Computed values

[MS2] SrTi₂O₄ (space group #63): density of states N(E) averaged over approximately E_F ± 0.4 eV = 0.393 states/eV per atom
[MS0] Co₂Au₅Si (space group #55): density of states N(E) averaged over approximately E_F ± 0.4 eV = 0.522 states/eV per atom, spin polarisation in the vicinity of the Fermi level = -45.38 %, maximum local spin moment = 1.783 μ_B
[BEEF-vdW] SnPbGe2 (space group Cm): density of states N(E) averaged over approximately E_F ± 0.4 eV = 0.143 states/eV per atom
[AM05] Ir2HgGa (space group P42/mmc): density of states N(E) averaged over approximately E_F ± 0.4 eV = 0.508 states/eV per atom
[PBEsol] Ti5Pd2NiSi8 (space group Pm), +1% biaxial strain in the (001) plane: density of states N(E) averaged over approximately E_F ± 0.4 eV = 0.478 states/eV per atom, E_strained − E_unstrained = 1.926 meV atom⁻¹, mean in-plane stress σ_∥ (positive = tensile) = 2.298 GPa
[PBEsol] PtCu₁₅ (space group #187): density of states N(E) averaged over approximately E_F ± 0.4 eV = 0.358 states/eV per atom
[rev-vdW-DF2] VMo₂TaSe₈ (space group #156): density of states N(E) averaged over approximately E_F ± 0.4 eV = 0.327 states/eV per atom, spin polarisation in the vicinity of the Fermi level = -9.53 %, maximum local spin moment = 0.858 μ_B
[r2SCAN+D3(BJ)] Sn₄Se₅Te₃ (space group #156), at the lattice parameters of W₄Se₅Te₃: density of states N(E) averaged over approximately E_F ± 0.4 eV = 0.520 states/eV per atom
[r2SCAN] HfScIr₂ (space group #131), +2.4% uniaxial strain parallel to [100] (remark: doubtful: the cells may differ in a second way, such as a distortion that only some of them made, so their differences needn't come from the stated change): density of states N(E) averaged over approximately E_F ± 0.4 eV = 0.527 states/eV per atom
[rVV10] C6H10Te6 (space group C2), at 6 GPa: density of states N(E) averaged over approximately E_F ± 0.4 eV = 0.202 states/eV per atom
[LDA] Ta4V6PbSi (space group P-3m1): density of states N(E) averaged over approximately E_F ± 0.4 eV = 1.084 states/eV per atom
[r2SCAN] Fe5Ge2 (space group Ibam) (remark: doubtful: it relaxed to a cell whose proportions differ from the given one's by over 8%): density of states N(E) averaged over approximately E_F ± 0.4 eV = 0.582 states/eV per atom, spin polarisation in the vicinity of the Fermi level = -40.42 %, maximum local spin moment = 2.818 μ_B